Simulation summary

compound & system & method & remark & result \\
\hline
clean (0001) surface of ruthenium & surface Ru atom (bonded to 9 Ru, and to Cl of the adsorbate; level with the adsorbate-free surface's top heavy atom; one of 5 alike) beside the adsorbed product of the step SiCl4 → SiCl3* + Cl*, 0.99 nm⁻² coverage & r2SCAN+rVV10 & the product may have lower forms & shortest Ru-Ru bond distance 2.56 Å; longest Ru–Ru bond length 2.74 Å; substrate–adsorbate bond distance d(Ru–Cl) 2.49 Å \\
Si2Cl6 on hydroxylated β-Ga2O3(010) carrying 5.8 on-top and 5.8 bridging OH groups per square nanometre & coverage 0.73 per nm², reacted: split into Si2Cl5 (on O) and Cl (on Ga), 1 Si-Cl bond opened & rev-vdW-DF2//r2SCAN+rVV10 & not checked against measurements; other products may be lower & reactive adsorption energy from the gas (negative if exothermic) -1.68 eV \\
gaseous dmae & name: 2-dimethylaminoethoxyl radical & G0W0@ωB97X-D3(BJ)//ωB97X-D3(BJ) & not checked against measurements & binding energy of occupied level 7 counted down from the HOMO, degenerate levels counted once 13.4 eV; binding energy of occupied level 8 counted down from the HOMO, degenerate levels counted once 13.5 eV; binding energy of occupied level 9 counted down from the HOMO, degenerate levels counted once 13.5 eV; binding energy of occupied level 10 counted down from the HOMO, degenerate levels counted once 14.0 eV; binding energy of occupied level 11 counted down from the HOMO, degenerate levels counted once 14.5 eV; binding energy of occupied level 12 counted down from the HOMO, degenerate levels counted once 15.1 eV \\
bare bixbyite In2O3(111) & Mo atom (bonded to 6 F, and to O of the surface) of intact adsorbed MoF6, coverage 0.56 per nm² & r2SCAN ΔSCF on r2SCAN+rVV10 geometries & not checked against measurements; partly dissociated, with a bond stretched by over 18%; at best metastable, as a reacted form is lower; a bond of the surface opens; less sure for a transition metal in a compound & Mo 3d5/2 binding-energy shift excluding final-state relaxation, relative to Mo coordinated to 6 F in gaseous MoF6 -2.22 eV \\